At the r²SCAN on HSE06 geometries level, the Ba(Hf)-H(i) associate in monoclinic hafnium dioxide in P2_1/c (charge 0, spin 1/2, about C1 symmetry, nucleus: Hf with 7 O at 1.98 to 2.35 Å, 2.28 Å from the atom with the most spin) (remark: this charge is never the stable one; the isotropic part lacks core polarization) shows an isotropic hyperfine coupling constant of ¹⁷⁷Hf of -18.8 MHz and a ¹⁷⁷Hf anisotropic hyperfine parameter b (A∥ = a + 2b) of -0.56 MHz.